An In atom (neighbours O at 2.06, 2.15, 2.18 and 2.32 Å; H at 1.81 Å; nearest metal Zn at 3.10 Å; 1.81 Å from the defect) at an O vacancy with one H 2.5 Å away (charge -1; as H on metal; the missing O was bonded to 3 In; the metals nearest to the vacant site are In at 1.9 Å, In at 2.2 Å, In at 2.4 Å, In at 2.5 Å and Ga at 3.6 Å) in amorphous multicomponent oxide with In, Ga and Zn cations in a mole ratio of 5:1:6 was studied in LAK on r²SCAN geometries (remark: such values missed their lab check, which had only other elements; a learned potential made the glass; it may ionize in a larger cell; metals trap two of the electrons, and in HSE06 such forms are almost never as stable as charge +1; includes a lasting rearrangement of the glass), where its quadrupole coupling C_Q of ¹¹⁵In equals -187 MHz and its field-gradient asymmetry η equals 0.89.

Within ωB97M-V//ωB97X-D3(BJ), the gas-phase dissociation Hf(CF3)(NMe2)3⁻ → Hf(NMe2)3 + CF3⁻ (remark: not checked against measurements; the ion is at best metastable; a dipole-bound anion wouldn't show in this basis) is found to have a dissociation energy at 0 K of 1.88 eV.

CuI* → Cu* + I* on θ-CuAl2(001) (Al-terminated) with 6.8 CH3/nm² preadsorbed (1.46 nm² cell) was studied in optB88-vdW//rev-vdW-DF2 (remark: the same calculation in rev-vdW-DF2 missed its lab check on clean surfaces' barriers; the surface itself rearranges; the layer rearranges into a higher form than its reference, and a lower one may exist; no saddle, as the path falls straight to the products), where its energy of the proposed path's top above the adsorbed reactant equals 0.19 eV and its energy of the proposed path's top relative to the gas-phase reactant equals -2.67 eV.

Mn_3/NiSi(010), bare surface, Pnma with b < a and b < c (lowest form found, including any reaction with the surface) was studied in RPBE (remark: the same calculation in r2SCAN+rVV10 missed its lab check; may include a change of the surface itself; it reacts with the surface, and a lower structure may well be missing; its magnetic state differs between methods; the thin slab distorts; the surface is metastable, as it has a lower form), where its binding energy per atom against isolated adatoms (positive if bound) equals 0.07 eV and its binding energy per atom against free atoms (positive if bound) equals 3.47 eV.

Within ωB97M-V/C-PCM//B3LYP-D4, cleavage of the gallium-nitrogen (Ga-N) bond of the GaN model cluster Ga(NH2)2(NH3)-NHGa(NH2)2(NH3) by H2O2 in water, the O-O bond of H2O2 remaining whole (3 further explicit waters, etchant at 1 mol/L, an alternative to the lowest path found, a path on which the metal first binds the new group) (remark: this method missed its lab check; the metal has fewer neighbors than in many solids, so may react far more easily than its film; the metal may hold too few waters; ωB97M-V's barriers on metals are below measured ones; forms with a further bridge, which can be much lower, were left out) is found to have a Gibbs energy barrier at 25 °C (largest rise from the reactants or any minimum reached first) of 41.6 kJ/mol.

the reaction N2H4* → NH2NH* + H* on Ru(10-15) precovered with 1.8 acac per nm² (1.69 nm² cell, acac: acetylacetonate) was studied in optB88-vdW//rev-vdW-DF2 (remark: the same calculation in rev-vdW-DF2 missed its lab check on clean surfaces' barriers), where its activation barrier from the adsorbed reactant equals 0.94 eV and its reverse activation barrier from the separately adsorbed products equals 1.00 eV.

Within PBE0-D3(BJ)/SMD//B3LYP-D4, the aqueous oxidation of the Si-H bond of Si-H on the dimer of a nine-atom cage cut from Si(100) and capped with H (a cluster model of silicon) by ClO⁻ (3 further explicit waters, etchant at 1 mol/L, multistep oxidation) (remark: this method missed its lab check; only the oxidant's O transfer was searched, and its Cl transfer may be much faster) is found to have a Gibbs energy barrier at 25 °C (largest rise from the reactants or any minimum reached first) of 70.2 kJ/mol and a log10 of the Eyring rate per bond in s⁻¹ (25 °C, 1 mol/L of etchant) of 0.5.

Within TASK on r²SCAN geometries, α-Ga2O3 (R-3c) with In on 3.12% of the Ga sites (1.3×10²¹ cm⁻³) (periodic array of neutral dopants, at the undoped r2SCAN lattice, no spin-orbit coupling) (remark: the same calculation in HSE06 missed its lab check) is found to have a calculated change in the band gap on doping (between the host-like band edges) of 0.004 eV.

Zr substituting for Hf paired with W substituting for Hf in monoclinic HfO2 [P2_1/c] (charge +1, spin 1/2, about C1 symmetry, nucleus: Zr with 7 O at 2.04 to 2.29 Å, part of the defect, 3.45 Å from the atom with the most spin) was studied in PBEsol on HSE06 geometries (remark: not checked against measurements), where its quadrupole coupling eQVzz/h of ⁹¹Zr equals -28.8 MHz.

Within r²SCAN, Sc at the Mo/α-Al2O3 coincidence phase boundary, (110) plane of Mo against the Al-terminated (0001) plane of α-Al2O3 (most stable site, one solute atom per 0.77 nm², matched at 11:4 surface cells, rotated by 7.1°, Al2O3 strained by 2.4% and -3.9%) (remark: an idealized interface, with no sites tried inside the Al2O3) is found to have a shortest Sc-O distance from the solute of 1.95 Å, a Bader charge of the Sc solute of 1.80 e and a Voronoi volume of the Sc solute of 14.2 Å³.

As on Si's site next to B on C's site in 4H-SiC [P63mc] (4H polytype, charge +1, spin 1/2, on the quasi-cubic site of C and the quasi-cubic site of Si, about C1 symmetry, nucleus: Si with 3 C at 1.88 to 1.89 Å and 1 B at 1.93 Å, 1.93 Å from the atom with the most spin) was studied in HSE (remark: probably depends on the cell's size), where its net spin on the atom (in its Voronoi cell) equals 0.001 electrons, its net s spin on the atom (in its PAW sphere) equals -0.002 electrons, its net p spin on the atom (in its PAW sphere) equals -0.005 electrons and its net d spin on the atom (in its PAW sphere) equals 0.005 electrons.

A Ga atom (bonded to 5 O; 2.81 Å from the defect) at interstitial H (charge -1; as H on metal; nearest metals Ga at 1.7 Å, Ga at 1.9 Å, Ga at 2.8 Å, Ga at 3.2 Å and Ga at 3.3 Å) in amorphous Ga2O3 was studied in r²SCAN (remark: such values missed their lab check; a learned potential made the glass; usually not the lowest form at this charge), where its quadrupole coupling C_Q of ⁷¹Ga equals 19.2 MHz and its field-gradient asymmetry η equals 0.29.

gas-phase ligand exchange between Al(CH3)2Cl and SiCl(CH3)3 to form Al(CH3)Cl2 and Si(CH3)4 was studied in CCSD(T)//ωB97X-D3(BJ) (remark: not checked against measurements), where its reaction enthalpy at 298 K equals -46.3 kJ/mol.

An N atom (in C9H24N3Zr; bonded to 2 C and Zr; one of 2 alike) of the adsorbed product of the step O-H* + Zr(NEtMe)4 → O-Zr(NEtMe)3* + HNEtMe on hydroxylated (001) face of monoclinic-phase ZrO2 bearing 7.5 bridging OH groups per square nanometer (coverage 0.93 per nm²) was studied in PBEsol ΔSCF on r²SCAN+rVV10 geometries (remark: not checked against measurements; the product may have lower forms), where its core-level N 1s binding-energy shift (relative to N bonded to 2 C and Zr in gaseous Zr(NEtMe)4) equals -0.38 eV.

Within HSE06-D3(BJ)//r²SCAN+rVV10, the etch reaction LiF(s) + CF3COOH(g) → Li(CF3COO)(g) + HF(g) of crystalline LiF [Fm-3m] (remark: only r2SCAN+rVV10 has a lab check's verdict) is found to have an overall reaction energy per atom removed of 2.46 eV.

Within PBE0-D3(BJ) on r²SCAN+rVV10 geometries, the reaction Si-O + HCl → Si-Cl + H-O of one molecule with one Si-O bond in Si28B6P4O75 glass (a borophosphosilicate with Si, B and P in the atomic proportions 14:3:2) (at one 1.6 Å bond picked as typical, with the attacked Si bonded to 4 O, and the leaving O to 2 Si at an angle of 138° to the bond) (remark: the same calculation in r2SCAN+rVV10 missed its lab check on reaction energies; the glass is a bond-switching model; the attacked bond doesn't fully break) is found to have a reaction energy (from the free gas and the empty glass, negative if favourable) of 1.27 eV.

the elementary step *Al(CH3)2 + *RhCl(CO)2 → *Al(CH3)2Cl + *Rh(CO)2 on the Rh(100) surface was studied in harmonic transition-state theory on optB88-vdW//rev-vdW-DF2 (remark: the same calculation in rev-vdW-DF2 missed its lab check on barriers), where its log10 of the forward rate constant in s⁻¹ (200 °C, per site at unit coverages) equals 8.0, its log10 of the forward rate constant in s⁻¹ (300 °C, per site at unit coverages) equals 8.6, its log10 of the forward rate constant in s⁻¹ (400 °C, per site at unit coverages) equals 9.1 and its log10 of the backward rate constant in s⁻¹ (300 °C, per site at unit coverages) equals 6.8.

Within r²SCAN+rVV10, the reaction O-H* + Zr(MeCp)2Me(OMe) → O-Zr(MeCp)2(OMe)* + CH4 (first ligand exchange) on hydroxylated α-Al2O3 (0001) with a bridging OH density of 15.3 nm⁻² (1.37 nm² cell) (remark: not checked against measurements) is found to have an adsorption energy before reaction (negative if bound) of -1.01 eV, a reaction energy (from the separated reactants to the separated products) of -1.81 eV, a reaction energy (from the separated reactants to the adsorbed products, before desorption) of -2.05 eV and a desorption energy of the gaseous product of 0.24 eV.

Within PBEsol (partly with r²SCAN force constants) + T-matrix and Boltzmann transport, a vacancy on O's site in ZnInGaO4 [R3m] (ordered model, (1 Ga + 3 Zn)-coordinated O site, charge +2, no free-carrier scattering, 1e20 defects/cm³) (remark: the same calculation in r2SCAN missed its lab check on dopants that give free carriers; the defect's scattering is probably a little low; the real, disordered material conducts heat much less well; a lower structure may have been missed; this charge state may not be the stable one) is found to have a mean phonon-defect scattering rate (0.5 THz) of 0.063 ns⁻¹, a mean phonon-defect scattering rate (1 THz) of 1.0 ns⁻¹, a mean phonon-defect scattering rate (1.5 THz) of 5.8 ns⁻¹ and a mean phonon-defect scattering rate (2 THz) of 55 ns⁻¹.

In-N bond breaking by acid hydrolysis (H3O⁺, aqueous) in the In(OH)F(H2O)-NHIn(OH)2(H2O) cluster model of InN (3 further explicit waters, etchant at 1 mol/L, hydrolysis) was studied in LC-ωPBE-D3(BJ)/SMD//B3LYP-D4 (remark: this method missed its lab check; the metal has fewer neighbors than in many solids, so may react far more easily than its film; the metal may hold too few waters; ωB97M-V's barriers on metals are below measured ones; forms with a further bridge, which can be much lower, were left out), where its log10 of the Eyring rate per bond in s⁻¹ (25 °C, 1 mol/L of etchant) equals -1.0.

NaCl-type AlN with 16.7% Be and 16.7% Sn substitution on the cation sublattice (stress-free, one quasi-random Al32Be8Sn8N48 cell) was studied in r²SCAN+rVV10, where its effective coordination number of Al equals 5.8, its mean bond length of Al equals 2.036 Å, its effective coordination number of Sn equals 5.9, its mean bond length of Sn equals 2.134 Å, its effective coordination number of Be equals 3.0 and its mean bond length of Be equals 1.735 Å.

An O vacancy paired with C substituting for Si in quartz (SiO2) [P3_221] (net spin 1 μB at charge +1 and 0 μB at charge 0, in a metastable form at charge 0) was studied in DD-r²SCAN (remark: one charge is never the lowest (negative U); one vibration describes it poorly; such values missed their lab check), where its Huang Rhys factor (charge +1, from the geometry of charge 0) equals 170, its effective phonon energy (charge +1, along the +1/0 configuration coordinate) equals 21 meV, its Huang Rhys factor (charge 0, from the geometry of charge +1) equals 80, its effective phonon energy (charge 0, along the +1/0 configuration coordinate) equals 35 meV and its emission width at 0 K (hole capture at charge 0) equals 0.63 eV.

an added sulfur atom in amorphous WN (mean over cells, no tunneling) was studied in r²SCAN + harmonic transition-state theory (remark: not checked against measurements; an unconverged hop may be higher; the glass itself settled at a site, which makes this unsure; a most stable site has a host atom moved to another place, and a lower one may have been missed; for H in metallic glasses such barriers are mostly above the measured ones; a learned potential made the glass; may be off by several orders of magnitude), where its log10 of the diffusivity in m²/s (25 °C) equals -90.1, its log10 of the diffusivity in m²/s (100 °C) equals -73.4 and its log10 of the diffusivity in m²/s (400 °C) equals -43.8.

Within LAK on r²SCAN geometries, an O atom (bonded to 4 In and 1 Zn; 3.34 Å from the defect) at an O vacancy holding two H (charge +2; as one H on metal and a hydroxyl; the missing O was bonded to 2 In and 1 Zn; nearest metals Zn at 1.8 Å, In at 2.2 Å, In at 2.5 Å, In at 3.4 Å and In at 3.4 Å) in amorphous oxide of In and Zn in the atomic ratio 5:1 (remark: such values missed their lab check; a learned potential made the glass) is found to have a quadrupole coupling C_Q of ¹⁷O of -1.67 MHz.

Within rev-vdW-DF2//r²SCAN+rVV10, the reaction N-H* + SnMe4 → N-SnMe3* + CH4 (first ligand exchange) on β-Si3N4(0001) (NH2: 6.0/nm², NH: 6.0/nm²) (1.50 nm² cell) (remark: r2SCAN+rVV10 missed its lab check on barriers) is found to have an activation barrier (from the adsorbed state) of 1.84 eV, a transition-state energy (relative to the separated reactants) of 1.41 eV, a reverse barrier (from the adsorbed products) of 2.17 eV and an overall barrier (largest rise from any state to a later one, desorption included) of 1.84 eV.

Within r²SCAN+rVV10, MgCp2 adsorbed on bare θ-TaN(0001), ending in Ta (coverage 1.12 per nm², intact) (remark: this method missed its lab check; partly dissociated, with a bond stretched by over 18%; the surface is metastable, as it has a lower form; at best metastable, as a reacted form is lower in r2SCAN+rVV10) is found to have an adsorption energy (negative if bound) of -5.10 eV.

The reaction Si-H* + Mn(iPr-amd)2 → Si-Mn(iPr-amd)* + HiPr-amd (ligand exchange on a hydrogen-ended surface; iPr-amd = N,N'-diisopropylacetamidinato) on H-passivated Si(100)-(2×1), each dimer atom bonded to one H (1.18 nm² cell) was studied in r²SCAN+rVV10 (remark: crowded by its periodic images), where its zero-point correction to the activation barrier (from the adsorbed state) equals -0.06 eV and its zero-point correction to the transition-state energy (relative to the separated reactants) equals -0.07 eV.

Within optB88-vdW//rev-vdW-DF2, the reaction Mo(CH2CHCH2)Cp(CO)2* → Mo(cyclo[CCHCHCHCH])(CH2CHCH2)(CO)2* + H* on Mo(321) precovered with 1.8 CH2CHCH2 per nm² (1.67 nm² cell) (remark: the same calculation in rev-vdW-DF2 missed its lab check on clean surfaces' barriers; the layer rearranges into a higher form than its reference, and a lower one may exist; the search may have missed a lower arrangement of the layer) is found to have an energy of the transition state relative to the gas-phase reactant of -3.62 eV and an energy of the transition state less that on the clean surface, both relative to the gas of 0.54 eV.

Within PBEsol on r²SCAN geometries, an extra Li atom in amorphous Ni55W45 (relaxed from the largest voids, mean over sites) (remark: not checked against measurements; a learned potential made the glass) is found to have a solution energy (against bulk Li) of 0.76 eV.

Randomly distributed substitutional Ar on Al sites in Al [Fm-3m] (5.8 per 100 lattice sites) was studied in r²SCAN on PBEsol geometries (remark: the lattice partly rebuilt itself on relaxing; a cell changed shape, which a film might not allow), where its rough share of the projected density of states at the Fermi level (on Al) equals 98 % and its rough share of the projected density of states at the Fermi level (on Ar) equals 2 %.

Within PW6B95-D3(BJ)//ωB97X-D3(BJ), the gas-phase protolysis TaF4I + HI → TaF3I2 + HF (remark: the same calculation in ωB97M-V missed its lab check on transition metals' reaction enthalpies) is found to have a reaction enthalpy at 298 K of 40.7 kJ/mol.

Within r²SCAN+rVV10//rev-vdW-DF2, the surface reaction Al(C2H5)3(ads) → Al(C2H5)2(ads) + C2H5(ads) on Al/Rh-terminated RhAl(110) with preadsorbed Rh at a coverage of 15.8 nm⁻² (1.01 nm² cell) (remark: the same calculation in rev-vdW-DF2 missed its lab check on clean surfaces' barriers) is found to have an energy of the transition state relative to the gas-phase reactant of -3.40 eV and an energy of the transition state less that on the clean surface, both relative to the gas of -1.56 eV.